Computed values

DD-PBE0 on HSE06 geometries gives a hafnium atom occupying an aluminum lattice site adjacent to an aluminum vacancy (Hf_Al–V_Al) in sapphire (Al2O3) (charge -3, spin 1/2, about C1 symmetry, nucleus: Hf with 6 O at 1.91 to 2.26 Å, part of the defect and with the most spin) a site spin magnetisation (Voronoi-cell integration) of 0.676 electrons. r2SCAN meta-GGA gives a scandium atom occupying a titanium lattice site (Sc_Ti) in TiC (Fm-3m) (element-rich limits at μi = μi(pure element) or where a vacancy formation energy reaches zero, other compounds neglected) (remark: not checked against measurements) a defect formation energy of dissolved Sc, Ti-rich chemical potentials, bulk Sc reference of 0.02 eV and a defect formation energy of dissolved Sc, C-rich chemical potentials, bulk Sc reference of -0.78 eV. ωB97X-D3(BJ) predicts that the product complex of the gas-phase silylation Co(acac)2 + SiH2Cl2 → Co(SiHCl2)(acac) + Hacac (quartet; Hacac: acetylacetone (enol), acac: acetylacetonate) has a H-O bond distance (bond that forms during the reaction) of 1.00 angstrom and a MBO of the H–O bond that forms in the reaction of 0.90. LC-ωPBE-D3(BJ)/SMD//B3LYP-D4 predicts that the aqueous cleavage of the Si-O bond of SiF3-OAl(OH)3⁻ (a cluster model of a silicate of Al) by OH⁻ (3 further explicit waters, etchant at 1 mol/L, an alternative to the lowest path found, associative path) (remark: this method missed its lab check; continuum solvation is poor at so high a charge; the metal has fewer neighbors than in many solids, so may react far more easily than its film; the metal may hold too few waters; forms with a further bridge, which can be much lower, were left out) has an overall free-energy barrier ΔG‡ (25 °C, largest climb from the reactants or any earlier minimum) of 70.5 kJ mol⁻¹.